First-principles data

Crystal; Case; Functional; Remark; Quadrupole coupling C_Q of ¹⁷O [MHz]
a-InGaZnO4 (cooling rate 270 K/ps); O atom (bonded to 1 In and 2 Ga at 1.84 to 2.14 Å), sample 2, generated by quenching, no defect introduced; HSE06 on r2SCAN geometries; "such values missed their lab check; a learned potential made the glass"; 5.29